DFT results

Within VASP (PBEsol, Makov-Payne), V_O3 (threefold site) adjacent to Ti and Mg in HfO₂ with Δμ(O) = −4 eV is found to have a first-electron trap depth of 0.922 eV, a first-electron relaxation energy of 0.872 eV, an E_opt of the first trapped electron of 1.79 eV, an effective U of 0.538 eV and a binding energy of 2.29 eV.